Computed values

compound & symmetry & case & theory & remark & result \\
\hline
HgIn$_{2}$PbCl$_{4}$ & No. 12 & - & DFT (r2SCAN) & - & hole conductivity effective mass (directional harmonic mean) 0.654 m_e \\
CaAg$_{2}$Se$_{2}$ & No. 164 & Sr$_\text{Ca}$, sublattice concentration 1/6 & hybrid DFT (HSE06) & - & calculated largest eigenvalue gap in the neighborhood of the Fermi level 1.521 eV; calculated electronic gap between occupied and empty levels 1.521 eV \\
W2ReS4Se2 & #8 & nanosheet, number of layers: 1 & DFT-LDA & doubtful & work function Φ 4.30 eV \\
wolframite-type MgMoO4 & P2/c & Ir substituting for Mg, 1 in 4 & DFT (PBEsol) & doubtful: the moment doesn't fit the electron count, so bands are partly filled on this k-mesh & total spin moment m$_{s}$ of the cell 0.780 Bohr magnetons; maximum site-projected spin moment 0.106 Bohr magnetons \\
CdSnHg2Se4 & Pmn21 & - & DFT (PBEsol) & - & electron band mass 0.33 m_e \\
Pb$_{4}$S$_{3}$Se(100) surface & No. 11 & 7.9 Å thick layer & MS0 & - & calculated E$_{g}$^dir 1.440 eV \\
Pt$_{5}$In(010) surface & No. 65 & 17.9 Å thick layer & DFT (r2SCAN) & - & work function Φ 5.54 eV \\
Sr4O3F2 & C2/m & - & SevenNet-l3i5+D3(BJ) (machine-learned potential) & - & lowest ω$_{opt}$(Γ) (< 0 if imaginary) 80.50 cm^-1 \\